According to r2SCAN+rVV10, a surface Pt atom (bonded to 9 Pt, and to C and Mo of the adsorbate; 0.1 Å above the adsorbate-free surface's top heavy atom; one of 2 alike) beside reacted Mo(CO)6 (split into C5MoO5 (on Pt) and CO (on Pt)) on bare Pt(111) (coverage 0.94 per nm²) (remark: other products may be lower) has a smallest bonded Pt–Pt distance of 2.69 Å, a Pt-Pt bond length (max) of 2.99 Å, a Pt(surface)-C(adsorbate) bond distance of 2.35 Å and a Pt(surface)-Mo(adsorbate) bond distance of 2.63 Å.